Computed values

Q: What does hybrid DFT (HSE06) give for tetragonal Fe3Re2Si8 (space group I41/a, no. 88) (temperature: 300)?
A: The lattice thermal conductivity along c at 300 K by the Boltzmann equation in HSE06 is 7.51 W/(m K).

Q: What does hybrid DFT (HSE06) give for orthorhombic Be2PN3 (space group Cmc21, no. 36) (temperature: 300, grain: 20)?
A: The lattice thermal conductivity along c at 300 K by the Boltzmann equation in HSE06 is 149.49 W/(m K).

Q: What does hybrid DFT (HSE06) give for tetragonal MgCu2GeTe4 (space group I-42m, no. 121) (temperature: 300)?
A: The lattice thermal conductivity along c at 300 K by the Boltzmann equation in HSE06 is 4.90 W/(m K).

Q: What does HSE06+D3 give for monoclinic hafnium trisulphide (space group P21/m, no. 11) (temperature: 300)?
A: The lattice thermal conductivity along c at 300 K by the Boltzmann equation in HSE06 is 2.44 W/(m K).

Q: What does hybrid DFT (HSE06) give for monoclinic Cu7Ba5K7O12 (space group Cm, no. 8) (temperature: 300)?
A: The lattice thermal conductivity along c at 300 K by the Boltzmann equation in HSE06 is 1.45 W/(m K).

Task: estimate the hybrid DFT (HSE06) result for tetragonal Sn2GeO6 (space group P42/mnm, no. 136) (temperature: 300).
Answer: lattice thermal conductivity along c at 300 K by the Boltzmann equation in HSE06 32.99 W/(m K)

Q: What does hybrid DFT (HSE06) give for rhombohedral TaAlMg2O6 (space group R3, no. 146) (temperature: 300)?
A: The lattice thermal conductivity along c at 300 K by the Boltzmann equation in HSE06 is 6.95 W/(m K).

Task: estimate the hybrid DFT (HSE06) result for tetragonal ordered Hf0.5Zr0.5O2 (space group I-4m2, no. 119) (temperature: 300, grain: 20).
Answer: lattice thermal conductivity along c at 300 K by the Boltzmann equation in HSE06 8.22 W/(m K)

Task: estimate the hybrid DFT (HSE06) result for ZnS (space group P42/mnm) (temperature: 300).
Answer: lattice thermal conductivity along c at 300 K by the Boltzmann equation in HSE06 22.29 W/(m K)
In experiments on ZnS (F-43m), the thermal conductivity is 27 W/(m K) (m-ZnS grade).

Task: estimate the hybrid DFT (HSE06) result for monoclinic K5CuO4 (space group Cc, no. 9) (temperature: 300).
Answer: lattice thermal conductivity along c at 300 K by the Boltzmann equation in HSE06 0.85 W/(m K)

Q: What does hybrid DFT (HSE06) give for tetragonal ordered Ga0.25Al0.75N (space group P-4m2, no. 115) (temperature: 300, grain: 20)?
A: The lattice thermal conductivity along c at 300 K by the Boltzmann equation in HSE06 is 81.01 W/(m K).

Task: estimate the hybrid DFT (HSE06) result for tetragonal GaCuSi2As4 (space group I-4, no. 82) (temperature: 300).
Answer: lattice thermal conductivity along c at 300 K by the Boltzmann equation in HSE06 24.09 W/(m K)

Q: What does hybrid DFT (HSE06) give for tetragonal Be2CuBSe4 (space group I-42m, no. 121) (temperature: 300)?
A: The lattice thermal conductivity along c at 300 K by the Boltzmann equation in HSE06 is 18.78 W/(m K).

Task: estimate the hybrid DFT (HSE06) result for cubic RuVLiSi (space group F-43m, no. 216) (temperature: 300).
Answer: lattice thermal conductivity along c at 300 K by the Boltzmann equation in HSE06 35.38 W/(m K) and rise in the lattice thermal conductivity in HSE06 at 300 K with one isotope of each element 12.1 %

Task: estimate the hybrid DFT (HSE06) result for orthorhombic Ga2ZnGeN4 (space group Pmn21, no. 31) (temperature: 300).
Answer: lattice thermal conductivity along c at 300 K by the Boltzmann equation in HSE06 95.47 W/(m K)

Task: estimate the hybrid DFT (HSE06) result for tetragonal Al4Si3O12 (space group I-42d, no. 122) (temperature: 300).
Answer: lattice thermal conductivity along c at 300 K by the Boltzmann equation in HSE06 15.68 W/(m K)